monoclinic magnesium cadmium zinc oxide (MgCdZnO3) (Cm, No. 8), under an applied pressure of 4 GPa by PBEsol -> electron effective mass 0.19 m_e
Hf3S4Se2, nanosheet, both in-plane lattice constants changed by +1.5% by PBE (remark: doubtful) -> electron effective mass 0.44 m_e
Cs2SnBr3I3 (R3m), -1% biaxial strain in the (11-20) plane by r2SCAN -> electron effective mass 0.31 m_e
InAlN2 (P3m1), +1.5% biaxial strain in the (0001) plane by PBEsol -> electron effective mass 0.14 m_e
cubic ordered Ga0.25Sc0.75N (P-43m, No. 215) by revTPSS -> electron effective mass 0.34 m_e
NaIO2F2 (Cmcm) by LDA (remark: doubtful) -> electron effective mass 1.74 m_e
trigonal indium gallium aluminum arsenide (InGa3Al2As6) (P3m1, No. 156), (11-20)-plane biaxial strain: +0.5% by r2SCAN -> electron effective mass 0.08 m_e
rhombohedral rubidium lanthanum sulfide (RbLaS2) (R-3m, No. 166), -0.8% [0001] uniaxial strain by PBEsol -> electron effective mass 0.64 m_e
trigonal Cs4WSeO6 (P3, No. 143) by LDA (remark: doubtful) -> electron effective mass 5.14 m_e
Cd7S5Se2 (I-4m2), +1.12% shear strain between [001] and [110] by PBEsol -> electron effective mass 0.09 m_e
tetragonal indium silver copper chloride (In2AgCuCl8) (P-4, No. 81) by PW91 -> electron effective mass 0.74 m_e
rhombohedral Al2NP (R3m, No. 160) by mBJ -> electron effective mass 0.26 m_e
monoclinic Li6F5Br (P2/m, No. 10) by LDA -> electron effective mass 0.72 m_e
ScNbO4 (P21), on the lattice of YNbO4 by PBEsol -> electron effective mass 2.09 m_e
Al3As2Sb (P3m1), -1% biaxial strain in the (0001) plane by r2SCAN+D3(BJ) -> electron effective mass 0.40 m_e
YIn2N3 (C2/c) by PBEsol -> electron effective mass 0.14 m_e
monoclinic InPS2Te2 (C2, No. 5), (001)-plane biaxial strain: -3% by r2SCAN+D3(BJ) -> electron effective mass 0.44 m_e
orthorhombic strontium aluminum zirconium oxide (SrAl2ZrO6) (Imm2, No. 44) by PBE -> electron effective mass 1.28 m_e
monoclinic ordered W0.75Mo0.25SeTe (Pm, No. 6), +2.4% [100] uniaxial strain, lateral dimensions fixed by rev-vdW-DF2 -> electron effective mass 0.55 m_e
GaAs (F-43m), on the lattice of GaP by PBEsol+D3(BJ) -> electron effective mass 0.28 m_e [experiment: unstrained GaAs (F-43m): electron mass = 0.07 m_e (300 K)]
trigonal ordered GaSe0.75S0.25 (P3m1, No. 156), +3.6% shear deformation between [11-20] and [0001] by LDA -> electron effective mass 0.14 m_e
rhombohedral ordered Ge2.5Si0.5N4 (R-3m, No. 166) by r2SCAN -> electron effective mass 0.40 m_e
hexagonal Hf2N2S (P63/mmc, No. 194), (0001)-plane biaxial strain: -4.5%, cell clamped out of plane by r2SCAN+rVV10 -> electron effective mass 0.39 m_e
rhombohedral ordered Cd0.5Zn0.5SnO3 (R3, No. 146), (0001)-plane biaxial strain: -0.8% by PBE -> electron effective mass 0.17 m_e
Te6O11Br2 (Cmcm), +1.5% shear strain between [001] and [010] by r2SCAN -> electron effective mass 0.93 m_e
cubic BaZrO3 (Pm-3m, No. 221), -2.4% [110] uniaxial strain by PBEsol -> electron effective mass 0.46 m_e
monoclinic ordered In0.5Sc0.25Al0.25N (Cm, No. 8) by PBE -> electron effective mass 0.18 m_e
monoclinic ordered Ge1.5Si1.5N4 (Pm, No. 6) by LDA -> electron effective mass 0.45 m_e
LiInS2 (P3m1) by PBEsol -> electron effective mass 0.17 m_e
CdAl4As4S (R3m) by r2SCAN -> electron effective mass 0.34 m_e
rhombohedral LaScB2Se6 (R-3, No. 148), using the LaScB2S6 cell parameters by r2SCAN -> electron effective mass 0.83 m_e
hexagonal ordered In0.5Ga0.5S (P-6m2, No. 187) by PBE+D3(BJ) -> electron effective mass 0.16 m_e